Computed values

According to PBE, the (11-20) surface of NaYF4 (R-3m) (7.7 Å film) has an ionization potential of 7.41 eV.
At the PBE level, the (112̄0) facet of GaAlSb₂ (R3m) (film thickness 13.0 Å) shows an ionization potential of 4.63 eV.
At the PBEsol level, the (112̄0) facet of InGa₂Al₂As₅ (R3m) (film thickness 8.2 Å) shows an ionization potential of 5.13 eV.
According to vdW-DF2, the (100) facet of In₂GaAs₂Sb (Imm2) (film thickness 8.6 Å) has an ionization potential of 4.95 eV.
At the TPSS level, the (100) facet of delta-zinc(II) chloride (film thickness 12.8 Å) shows an ionization potential of 7.16 eV.
According to HSE03, the (010) surface of In3PAsSb (Imm2) (4.4 Å film) has an ionization potential of 5.06 eV.
According to HSE06, an atomically thin sheet of Bi₂Sb₂SeTe₅ has an ionization potential of 5.43 eV.
According to WC, the (100) facet of Ga₂AlNP₂ (Imm2) (film thickness 7.3 Å) has an ionization potential of 5.16 eV.
At the PBEsol level, the (100) facet of titanium orthosilicate (Cmmm) (film thickness 9.4 Å) shows an ionization potential of 7.54 eV.
At the PBE+D3(BJ) level, a sheet of skippenite (Bi2Se2Te) (R-3m) (3 layers) shows an ionization potential of 5.46 eV.
According to HSE06@PBE, an atomically thin sheet of MgPbO₂ (P4mm) (2 monolayers) (remark: doubtful) has an ionization potential of 5.13 eV.
According to HSE06, an atomically thin sheet of 6H-cadmium diiodide (P3m1) (4 monolayers) has an ionization potential of 6.91 eV.
In the lab, MoTe2 (P63/mmc) shows an ionisation energy of 4.9 eV ((0001) face, photoemission). According to rVV10, an atomically thin sheet of 3R-molybdenum(IV) telluride (4 monolayers) (remark: doubtful) has an ionization potential of 4.94 eV.
At the PBEsol level, the (010) facet of Ga₃AlP₃As (Cm) (film thickness 3.9 Å) shows an ionization potential of 5.57 eV.
According to PBE, the (100) facet of CdZnF₄ (Cmmm) (film thickness 13.9 Å) has an ionization potential of 8.35 eV.
In experiments on CdS (P63mc), the ionisation energy is 7.21 eV. According to PBE+D3(BJ), the (10-10) surface of wurtzite CdS (P63mc) (10.7 Å film) has an ionization potential of 5.91 eV.
At the PBEsol level, the (112̄0) facet of CsNaF₂ (R3̄m) (film thickness 7.6 Å) shows an ionization potential of 5.41 eV.
At the r²SCAN level, the (112̄0) facet of BaAgAs (P6₃/mmc) (film thickness 9.1 Å) shows an ionization potential of 3.43 eV.
At the PBE+D3(BJ) level, a sheet of LaOBiS2 (P4/nmm) (2 layers) shows an ionization potential of 5.16 eV.
At the PBE level, the (112̄0) facet of Al₂NP (P3m1) (film thickness 7.0 Å) shows an ionization potential of 5.32 eV.
At the LDA level, the (110) facet of HfSnS₄ (Imma) (film thickness 10.4 Å) shows an ionization potential of 6.34 eV.
At the PBE+D3(BJ) level, an atomically thin sheet of SnSSe (C2/m) (1 layer thick) shows an ionization potential of 6.12 eV.
According to PBE, the (112̄0) facet of In₄GaAs₂Sb₃ (R3m) (film thickness 6.8 Å) has an ionization potential of 4.75 eV.
At the PBE+D3(BJ) level, an atomically thin sheet of WSSe (P3m1) (1 layer thick) (remark: doubtful) shows an ionization potential of 5.73 eV.
According to PBEsol+D3(BJ), an atomically thin sheet of InGa₅Te₆ (Cm) (1 layer thick) has an ionization potential of 5.03 eV.
At the PBEsol level, the (100) surface of MgTaNbO6 (P42nm) (7.2 Å film) shows an ionization potential of 7.99 eV.
At the HSE06 level, the (0001) facet of tripotassium phosphide (P6₃/mmc) (film thickness 15.2 Å) shows an ionization potential of 2.39 eV.
According to PBE+D4, an atomically thin sheet of tolbachite (copper dichloride) (1 layer thick) has an ionization potential of 7.00 eV.
At the PBE level, the (112̄0) facet of lanthanum yttriate (P3m1) (film thickness 7.6 Å) shows an ionization potential of 4.17 eV.
According to vdW-DF-cx, an atomically thin sheet of HfSSe (P6₃mc) (3 monolayers) (remark: doubtful) has an ionization potential of 6.08 eV.
According to HSE06@PBE, an atomically thin sheet of BiSb₃Te₆ has an ionization potential of 5.17 eV.
At the PBE level, the (11-20) surface of BaCd2P2 (P-3m1) (4.5 Å film) shows an ionization potential of 3.99 eV.